DFT results

Q: What does DFT-r2SCAN give for GdNi₂Sn₂ in P4/nmm, no. 129?
A: The N(E_F) is 0.47 per eV per atom.

Task: estimate the DFT-r2SCAN result for Ba₆Pd₃Au in P2₁/m, no. 11.
Answer: N(E_F) 0.64 per eV per atom

Q: What does DFT-r2SCAN give for Sc₂IrGa₂ in P4/mbm, no. 127?
A: The N(E_F) is 0.48 per eV per atom.

Q: What does DFT-r2SCAN give for TbAuSn in P6₃mc, no. 186?
A: The N(E_F) is 0.12 per eV per atom.